With MACE-MPA-0 (machine-learned potential), we obtain for Ba substituting for Lu in LuH3 (P-3c1) (1 in 6) a substitutional energy of 3.40 eV.
Calculations on a (110)-oriented Rb<sub>2</sub>TeSe<sub>2</sub> surface (Cmc2<sub>1</sub>) (19.0 Å thick film) with DFT-PBEsol yield a calculated min. direct gap of 0.896 eV.
With DFT-HSE06, we obtain for MnPdP (P31m) a D(E) averaged from about 0.4 eV below to about 0.4 eV above E<sub>F</sub> of 0.307 states/eV per atom, a spin polarization near the Fermi level of 13.40 % and a largest local magnetic moment (spin contribution) of 3.727 μ_B.
With DFT-r2SCAN, we obtain for BeAg2SiSe4 (I-4) a heat of formation of -0.48 eV atom⁻¹.
With DFT-HSE06, we obtain for a (110)-oriented Na<sub>2</sub>LiCoH<sub>6</sub> surface (Fm-3m) (4.9 Å thick film) a film thickness measured between the outermost atomic centers of 4.373 Å and a shortest interatomic contact of 1.504 Å.
With DFT (LDA), we obtain for Sb<sub>W</sub> in WAlO<sub>4</sub> (Cmmm) (substitution level 1/4) (remark: doubtful: the average over energy may be far from the value at the Fermi level itself, and can even change the other way) a D(E) averaged from about 0.4 eV below to about 0.4 eV above E<sub>F</sub> of 0.250 states/eV per atom.
With vdW-DF-cx, we obtain for the (001) surface of Hf2O (Pnnm) (7.9 Å film) a work function φ of 2.93 eV.
With HSE12s, we obtain for a (001)-oriented RhCo surface (I4<sub>1</sub>/amd) (12.9 Å thick film) a D(E) averaged from about 0.2 eV below to about 0.2 eV above E<sub>F</sub> of 0.360 states/eV per atom, a spin polarization near the Fermi level of -49.92 % and a largest local magnetic moment (spin contribution) of 2.592 μ_B.